DFT results

r2SCAN+rVV10 predicts that EtOH adsorbed on Ge(110), with one H on each top Ge atom (not dissociated, surface concentration 0.74E14 cm-2) has a shortest nonbonded distance from adsorbate O to surface Ge of 3.33 Å.